First-principles data

Crystal & Symmetry & Theory & Formation energy [eV per atom] \\
\hline
Cs3Pb2CeSe6 & C2/m & r2SCAN+rVV10 & -1.25 \\
Hf6Fe2N & P21/c & r²SCAN & -0.44 \\
Zr₆O & #62 & r²SCAN & -0.83 \\
orthorhombic EuCoO₃ & - & r2SCAN+U & -2.23 \\